Calculated properties

With HSE06 ΔSCF on r2SCAN+rVV10 geometries, we obtain for a surface Si atom (bonded to 4 O, and to N of the adsorbate; 1.5 Å below the adsorbate-free surface's top heavy atom) beside intact adsorbed trisilylamine on dehydrated amorphous SiO₂ surface exposing strained silicon atoms and bearing 1.4 free OH groups per square nanometer (θ = 0.69 nm⁻²) (remark: its lab check passed, but had no case like this; one small patch, and a learned potential made the glass; the surface is metastable, as it has a lower form; at best metastable, as a reacted form is lower) a BE(Si 2p3/2) relative to E_vac of the surface prior to adsorption (single-line experimental calibration) of 109.34 eV and a Si 2p3/2 CLS relative to the substrate component of 0.49 eV.